First-principles data

| formula | symmetry | theory | result |
|---|---|---|---|
| SrHfN2 | P4/nmm | r2SCAN | mean Bader basin volume (Sr) 18.8 Å³; mean Bader basin volume (Hf) 11.7 Å³; mean Bader basin volume (N) 18.1 Å³ |
| La2IrAgGa | P21/m | r2SCAN | mean Bader basin volume (La) 24.2 Å³; mean Bader basin volume (Ir) 26.8 Å³; mean Bader basin volume (Ag) 29.3 Å³; mean Bader basin volume (Ga) 19.6 Å³ |
| Ba2IF3 | P-3m1 | r2SCAN | mean Bader basin volume (Ba) 24.4 Å³; mean Bader basin volume (I) 50.0 Å³; mean Bader basin volume (F) 14.6 Å³ |
| Fe3(AsO4)2(O2)4 | P1 | r2SCAN+U | mean Bader basin volume (Fe) 8.6 Å³; mean Bader basin volume (As) 7.6 Å³; mean Bader basin volume (O) 14.8 Å³ |
| PrFe4B4 | P42/n | r2SCAN | mean Bader basin volume (Pr) 17.9 Å³; mean Bader basin volume (Fe) 10.5 Å³; mean Bader basin volume (B) 9.7 Å³ |
| La5Au2O2 | Fmmm | r2SCAN+rVV10 | mean Bader basin volume (La) 25.8 Å³; mean Bader basin volume (Au) 39.1 Å³; mean Bader basin volume (O) 14.4 Å³ |
| Ag2SbTe5 | P-1 | r2SCAN+rVV10 | mean Bader basin volume (Ag) 23.4 Å³; mean Bader basin volume (Sb) 26.4 Å³; mean Bader basin volume (Te) 31.6 Å³ |
| α-NaNH2 | Fddd | r2SCAN | mean Bader basin volume (Na) 9.8 Å³; mean Bader basin volume (N) 23.3 Å³; mean Bader basin volume (H) 5.9 Å³ |
| Ru4Ga3Sn | P4/mmm | r2SCAN | mean Bader basin volume (Ru) 16.6 Å³; mean Bader basin volume (Ga) 11.2 Å³; mean Bader basin volume (Sn) 14.0 Å³ |
| Sc4AsP2Se | P2/m | r2SCAN | mean Bader basin volume (Sc) 10.8 Å³; mean Bader basin volume (As) 29.5 Å³; mean Bader basin volume (P) 27.6 Å³; mean Bader basin volume (Se) 28.5 Å³ |
| In2SiF6 | P63mc | r2SCAN | mean Bader basin volume (In) 26.9 Å³; mean Bader basin volume (Si) 2.3 Å³; mean Bader basin volume (F) 14.4 Å³ |
| VCr3Mn4 | Pmmm | r2SCAN | mean Bader basin volume (V) 12.2 Å³; mean Bader basin volume (Cr) 13.7 Å³; mean Bader basin volume (Mn) 14.6 Å³ |
| Ag2ThCl6 | Pnnm | r2SCAN+rVV10 | mean Bader basin volume (Ag) 19.1 Å³; mean Bader basin volume (Th) 20.0 Å³; mean Bader basin volume (Cl) 30.1 Å³ |
| CoTe6O13 | P-1 | r2SCAN+U | mean Bader basin volume (Co) 9.6 Å³; mean Bader basin volume (Te) 16.6 Å³; mean Bader basin volume (O) 13.8 Å³ |
| C12H15ClN2O5 | P-1 | r2SCAN+rVV10 | mean Bader basin volume (C) 9.7 Å³; mean Bader basin volume (H) 4.0 Å³; mean Bader basin volume (O) 17.4 Å³; mean Bader basin volume (N) 15.4 Å³; mean Bader basin volume (Cl) 28.9 Å³ |
| Sn2GeAsP2 | Fmm2 | r2SCAN | mean Bader basin volume (Sn) 20.4 Å³; mean Bader basin volume (Ge) 18.6 Å³; mean Bader basin volume (As) 24.4 Å³; mean Bader basin volume (P) 23.4 Å³ |
| Fr4ZnSb2 | R-3m | r2SCAN+rVV10 | mean Bader basin volume (Fr) 50.2 Å³; mean Bader basin volume (Zn) 27.5 Å³; mean Bader basin volume (Sb) 62.7 Å³ |
| Fe2IrSi | P4mm | r2SCAN | mean Bader basin volume (Fe) 10.5 Å³; mean Bader basin volume (Ir) 17.8 Å³; mean Bader basin volume (Si) 9.6 Å³ |
| Zr6Rh7Al16 | Fm-3m | r2SCAN | mean Bader basin volume (Zr) 16.2 Å³; mean Bader basin volume (Rh) 31.9 Å³; mean Bader basin volume (Al) 8.9 Å³ |
| Ni14CuGa | Amm2 | r2SCAN | mean Bader basin volume (Ni) 10.7 Å³; mean Bader basin volume (Cu) 10.6 Å³; mean Bader basin volume (Ga) 10.9 Å³ |
| ZrNiGe2 | P4/nmm | r2SCAN | mean Bader basin volume (Zr) 14.1 Å³; mean Bader basin volume (Ni) 12.5 Å³; mean Bader basin volume (Ge) 19.0 Å³ |
| Ho | R-3m | r2SCAN | mean Bader basin volume (Ho) 31.3 Å³ |
| Ca12Ag6Ga | Im-3 | r2SCAN | mean Bader basin volume (Ca) 19.1 Å³; mean Bader basin volume (Ag) 44.3 Å³; mean Bader basin volume (Ga) 67.8 Å³ |
| Tl2Pb2Ge2O7 | P-3m1 | r2SCAN | mean Bader basin volume (Tl) 27.5 Å³; mean Bader basin volume (Pb) 27.5 Å³; mean Bader basin volume (Ge) 8.2 Å³; mean Bader basin volume (O) 15.8 Å³ |
| Ra2YbSbO6 | Fm-3m | r2SCAN | mean Bader basin volume (Ra) 24.8 Å³; mean Bader basin volume (Yb) 11.9 Å³; mean Bader basin volume (Sb) 8.9 Å³; mean Bader basin volume (O) 13.6 Å³ |
| Ba3TeO4Cl2 | Amm2 | r2SCAN | mean Bader basin volume (Ba) 25.8 Å³; mean Bader basin volume (Te) 21.9 Å³; mean Bader basin volume (Cl) 35.0 Å³; mean Bader basin volume (O) 15.5 Å³ |
| CdTiO3 | Pnma | r2SCAN | mean Bader basin volume (Cd) 13.3 Å³; mean Bader basin volume (Ti) 6.8 Å³; mean Bader basin volume (O) 11.6 Å³ |
| Ac2Sn2O7 | Fd-3m | r2SCAN | mean Bader basin volume (Ac) 20.9 Å³; mean Bader basin volume (Sn) 10.5 Å³; mean Bader basin volume (O) 14.4 Å³ |
| Sc2PtAu6 | C2/m | r2SCAN | mean Bader basin volume (Sc) 10.0 Å³; mean Bader basin volume (Pt) 20.0 Å³; mean Bader basin volume (Au) 19.8 Å³ |
| Li4Er3TmS8 | R-3m | r2SCAN | mean Bader basin volume (Li) 3.9 Å³; mean Bader basin volume (Er) 14.4 Å³; mean Bader basin volume (Tm) 14.0 Å³; mean Bader basin volume (S) 30.6 Å³ |
| P3N3Br3F3 | Cmc21 | r2SCAN+rVV10 | mean Bader basin volume (P) 4.9 Å³; mean Bader basin volume (N) 19.4 Å³; mean Bader basin volume (Br) 37.4 Å³; mean Bader basin volume (F) 16.6 Å³ |
| C22H28I2N4Ni | P-1 | r2SCAN+rVV10 | mean Bader basin volume (N) 11.4 Å³; mean Bader basin volume (H) 6.8 Å³; mean Bader basin volume (Ni) 13.4 Å³; mean Bader basin volume (C) 9.9 Å³; mean Bader basin volume (I) 46.3 Å³ |